First-principles data

V (Im-3m), (111) surface, 7.7 Å film by PET-OMAD-S (machine-learned potential) -> surface energy 2.78 J/m2; vs experimental value: V (bcc, Im-3m): mean surface energy 2.5 J/m²
Y2IrGa3 (P6_3/mmc), (10-10) surface, 9.4 Å thin film by PBEsol -> surface energy 1.26 J/m2
InTeS (Cmcm), (001) surface, 14.2 Å thin film by r2SCAN (remark: doubtful: it includes the strain energy of another functional's geometry) -> surface energy 0.20 J/m2
Pd5Ag (Cmmm), (010) surface, 17.6 Å thin film by vdW-DF3-opt2 (remark: doubtful: it includes the strain energy of another functional's geometry) -> surface energy 1.95 J/m2
LaRuIn (P-62m), (10-10) surface, 12.9 Å film by vdW-DF-cx (remark: doubtful: it includes the strain energy of another functional's geometry) -> surface energy 1.44 J/m2
Ta3WMo (C2/m), (010) surface, 6.8 Å thin film by PBEsol -> surface energy 3.03 J/m2
α-polonium, (110) surface, 11.7 Å thin film by HSE06 (remark: doubtful: it includes the strain energy of another functional's geometry) -> surface energy 0.31 J/m2
TiAu4 (I4/m), (101) surface, 16.9 Å thin film by SOGGA (remark: doubtful: it includes the strain energy of another functional's geometry) -> surface energy 1.89 J/m2
strontium orthosilicate (P2_1/m), (100) surface, 10.4 Å thin film by HSE06 -> surface energy 0.65 J/m2
AgTeSe4 (P2/c), (110) surface, 11.9 Å thin film by PET-OMAD-S (machine-learned potential) -> surface energy 0.10 J/m2
YZr2Ga (Cmcm), (001) surface, 8.3 Å thin film by r2SCAN -> surface energy 1.43 J/m2
CsKNa2Te2 (P-3m1), (10-10) surface, 18.5 Å thin film by r2SCAN -> surface energy 0.52 J/m2
BaLa2O2 (I4/mmm), (101) surface, 4.1 Å thin film by PBEsol -> surface energy 0.54 J/m2
Hf3Zr3GaBi2 (P-62m), (10-10) surface, 19.7 Å thin film by r2SCAN-L (remark: doubtful: it includes the strain energy of another functional's geometry) -> surface energy 1.37 J/m2
AuGa (Pnma), (110) surface, 9.3 Å thin film by HSE06 (remark: doubtful: it includes the strain energy of another functional's geometry) -> surface energy 0.82 J/m2
Fe2CoNi4 (I4/mmm), (110) surface, 5.2 Å thin film by PBEsol -> surface energy 2.75 J/m2
In3Se2S2 (C2/m), (010) surface, 3.9 Å thin film by HSE06 (remark: doubtful: it includes the strain energy of another functional's geometry) -> surface energy 0.26 J/m2
RbClF (I4/mmm), (001) surface, 9.2 Å thin film by r2SCAN -> surface energy 0.21 J/m2
AuCu3-type YTl3 (Pm-3m), (111) surface, 8.1 Å film by LDA (remark: doubtful: it includes the strain energy of another functional's geometry) -> surface energy 0.83 J/m2
Ag4Cu (P4/nmm), (101) surface, 11.3 Å thin film by GAM (remark: doubtful: it includes the strain energy of another functional's geometry) -> surface energy 0.80 J/m2
Ag2GeSTe2 (Cmc2_1), (010) surface, 10.9 Å thin film by HSE06 -> surface energy 0.17 J/m2
Sc2InN3 (P4/nmm), (100) surface, 4.8 Å film by PBEsol -> surface energy 2.68 J/m2
CuHg2InSe4 (Cm), (010) surface, 4.2 Å film by r2SCAN -> surface energy 0.22 J/m2
SnGe4S4Te (R3m), (11-20) surface, 3.9 Å thin film by r2SCAN (remark: doubtful: it includes the strain energy of another functional's geometry) -> surface energy 0.06 J/m2